At the LDA level, a free-standing 2D crystal of InGaSe2 [P63mc] (3L) (remark: doubtful) shows an electron affinity (EA) of 4.49 eV. As measured, InP (F-43m) has a band gap of 1.35 eV (cubic (-43m)). At the HSE06@PBE level, InP shows a theoretical direct gap Eg,dir of 1.363 eV.